K2NaAlF6 in Fm-3m by AFQMC on the volume (against r2SCAN) -> correction by AFQMC to the volume -0.5 %
AlYCO in P6_3mc by AFQMC on the volume (against r2SCAN) -> correction by AFQMC to the volume 0.1 %
stetindite (CeSiO4) by AFQMC on the volume (against r2SCAN) -> correction by AFQMC to the volume -1.7 %
Al2Ge2O7 in C2/c by AFQMC on the volume (against r2SCAN) -> correction by AFQMC to the volume 0.2 %